First-principles data

r²SCAN+rVV10 run on Ru(0001), with a full layer of H in fcc hollows, C atom (in C4HF6; bonded to F and 2 C) of reacted hexafluorobutadiene (turned into C4HF6 (with H from the slab, on Ru)), coverage 0.99 per nm² (remark: other products may be lower) finished: d(C–F) = 1.35 angstrom, lower end of the C–C bond-length range = 1.35 angstrom, maximum C–C bond length = 1.46 angstrom, Δz above the uppermost heavy atom of the adsorbate-free surface = 2.8 angstrom
r²SCAN+rVV10 run on bare cubic TaN(100), distorted, C atom (in C4F2; bonded to F and C, and to N of the surface) of reacted hexafluorobutadiene (split into C4F2 (on N and Ta) and 4 × F (on Ta)), coverage 0.65 per nm² (remark: the thin slab distorts; the surface is metastable, as it has a lower form; other products may be lower) finished: d(C–F) = 1.32 angstrom, C-C bond distance = 1.37 angstrom, adsorbate–substrate bond distance d(C–N) = 1.41 angstrom, Δz above the uppermost heavy atom of the adsorbate-free surface = 1.7 angstrom
r²SCAN+rVV10 run on bare TiN(100), C atom (in C4F6; bonded to F and 2 C; one of 2 alike) of reacted octafluorocyclobutane (split into C4F6 (on Ti) and 2 × F (on Ti)), coverage 0.86 per nm² (remark: other products may be lower) finished: d(C–F) = 1.30 angstrom, lower end of the C–C bond-length range = 1.34 angstrom, maximum C–C bond length = 1.49 angstrom, Δz above the uppermost heavy atom of the adsorbate-free surface = 4.1 angstrom
r²SCAN+rVV10 run on Ir(111)-(2×2)-O (θ = 1/4, fcc sites), C atom (in CF; bonded to F, and to O and Ir of the surface) of reacted CF2 (split into CF (on Ir and O) and F (on Ir)), adsorbate coverage of 0.98 per nm² (remark: other products may be lower) finished: d(C–F) = 1.32 angstrom, adsorbate–substrate bond distance d(C–O) = 1.24 angstrom, adsorbate–substrate bond distance d(C–Ir) = 1.98 angstrom, Δz above the uppermost heavy atom of the adsorbate-free surface = 0.7 angstrom